Calculations on Ga5PAs4 (R3m) with PBEsol yield a transverse acoustic velocity v_T in polycrystalline form of 2.972 km s⁻¹ and an elastic Debye temperature θ_D of 349.6 K.
Calculations on Ga5SbAs4 (I-4, #82) with LDA yield a transverse acoustic velocity v_T in polycrystalline form of 2.799 km s⁻¹ and an elastic Debye temperature θ_D of 323.9 K.